Computed values

1. organosilicate glass (SiCOH) with CH3/Si = 1 (Si$_{22}$C$_{22}$O$_{33}$H$_{66}$ model), reaction Si-CH3 + NH3 → Si-NH2 + CH4 of one molecule with one Si-CH3 bond, at one 1.84 Å Si–C linkage selected for a low-energy saddle point, target Si bonded to 3 O and 1 C, leaving C to 3 H and 1 Si, with Si–C–X angles of 111°, 111° and 112°: PBE0-D3(BJ) on r2SCAN+rVV10 geometries (remark: the same calculation in r2SCAN+rVV10 missed its lab check on reaction energies; the glass is a bond-switching model) reaction energy ΔE (from the isolated molecule and bare glass, byproduct released as gas, negative if favorable) -0.71 eV
2. H loss from cyclo[CCHCHCHCHCH]* to the surface, giving cyclo[CCCHCHCHCH]* + H*, on Ru(10-15): r2SCAN+rVV10//rev-vdW-DF2 (remark: not checked against measurements) reaction energy for separately adsorbed reactants and products 0.12 eV
3. Si$_{36}$N$_{22}$C$_{28}$H$_{54}$ model of a-SiCN:H at 39 at% H, reaction Si-H + H2O → Si-OH + H2 of one molecule with one Si-H bond, one typical bond, r(Si–H) = 1.5 Å, CN(attacked Si) = 1 H + 1 N + 2 C, CN(leaving H) = 1 Si: rev-vdW-DF2 on r2SCAN+rVV10 geometries (remark: the same calculation in r2SCAN+rVV10 missed its lab check on reaction energies; the glass is a bond-switching model) reaction energy ΔE (from the isolated molecule and bare glass, byproduct released as gas, negative if favorable) -1.02 eV
4. bare copper(111), reaction MeSO3H → O3SMe* + H* (by O-H scission; MeSO3H = methanesulfonic acid), lateral cell area: 0.88 nm²: rev-vdW-DF2//r2SCAN+rVV10 (remark: not checked against measurements) reaction energy from the separated reactants to the adsorbed products, with the surface annealed -1.12 eV